{"formula": "Co3Ni2", "sg": "P4/mmm", "case": "+2.25% (110) biaxial strain, out-of-plane dimension fixed", "xc": "DFT-PBEsol", "average nearest-neighbor distance ⟨d_NN⟩ [Å]": 2.461, "smallest first-neighbour distance of cobalt [Å]": 2.461, "largest Co–ligand distance in the first coordination shell [Å]": 2.527}
{"formula": "InS", "sg": "Pnnm", "case": "+1.5% shear strain between [010] and [001]", "xc": "DFT-r2SCAN", "average nearest-neighbor distance ⟨d_NN⟩ [Å]": 2.525, "smallest first-neighbour distance of indium [Å]": 2.525, "largest In–ligand distance in the first coordination shell [Å]": 2.801}
{"formula": "CdZnSe2", "sg": "P3m1", "case": "lattice parameters set to CdZnS2 values", "xc": "DFT-r2SCAN", "average nearest-neighbor distance ⟨d_NN⟩ [Å]": 2.408, "average distance from the Se site to its 4 nearest neighbors [Å]": 2.448}
{"formula": "Sc2Rh4CdAl", "sg": "P4/mmm", "case": "on the lattice of Sc2Rh4TlAl", "xc": "DFT-r2SCAN", "average nearest-neighbor distance ⟨d_NN⟩ [Å]": 2.710, "average distance from the Cd site to its 14 nearest neighbors [Å]": 2.951}